First-principles data

## cesium azide in R3̄m, rhombohedral
HSEsol results
frequency of the lowest Γ-point optical mode (negative values denote imaginary frequencies): 101.0 cm⁻¹

## Nb₂Mo₃ in R3̄m, rhombohedral, at p = 2 GPa
HSE06 results
frequency of the lowest Γ-point optical mode (negative values denote imaginary frequencies): 208.3 cm⁻¹

## CuPdP in P4/nmm, tetragonal
PBEsol results
frequency of the lowest Γ-point optical mode (negative values denote imaginary frequencies): 37.34 cm⁻¹

## Cs₄TlI₄Cl in I4, tetragonal, [100] axis strained by +1.6%, remaining dimensions unchanged
PET-OMAD-S (machine-learned potential) results
frequency of the lowest Γ-point optical mode (negative values denote imaginary frequencies): 20.32 cm⁻¹

## HfNb₂C₂ in R3̄m, rhombohedral
PBEsol results
frequency of the lowest Γ-point optical mode (negative values denote imaginary frequencies): 124.4 cm⁻¹
basal-plane resistivity due to electron-phonon scattering at 300 K: 18.43 uOhm cm
phonon-limited resistivity along the c axis at 300 K: 24.10 uOhm cm
electron-phonon coupling strength λ: 0.235
average distance an electron travels between collisions at 300 K: 12.54 nm

## WSSe in C2/m, monoclinic
optPBE-vdW results
frequency of the lowest Γ-point optical mode (negative values denote imaginary frequencies): -192.8 cm⁻¹

## CaRuSi2 in P4/mmm
HSE06 results
frequency of the lowest Γ-point optical mode (negative values denote imaginary frequencies): 94.15 cm⁻¹

## IrIn₆ in P4/mmm, tetragonal
HISS results
frequency of the lowest Γ-point optical mode (negative values denote imaginary frequencies): 27.72 cm⁻¹

## PdSe₂Br₆ in P1̄, triclinic, at p = 1 GPa
r2SCAN+D3(BJ) results
frequency of the lowest Γ-point optical mode (negative values denote imaginary frequencies): 42.27 cm⁻¹

## SbNO in Cc, -0.5% biaxial strain in the (001) plane
r2SCAN results
frequency of the lowest Γ-point optical mode (negative values denote imaginary frequencies): 133.1 cm⁻¹
orientationally averaged electronic relative permittivity ε_r,∞: 3.916
polarization-averaged long-wavelength refractive index: 1.979

## HfPtS₃Se in Cm, monoclinic
r2SCAN+rVV10 results
frequency of the lowest Γ-point optical mode (negative values denote imaginary frequencies): 73.11 cm⁻¹

## Pd₆AgAu₃In₂ in Cm, monoclinic
r2SCAN results
frequency of the lowest Γ-point optical mode (negative values denote imaginary frequencies): 56.06 cm⁻¹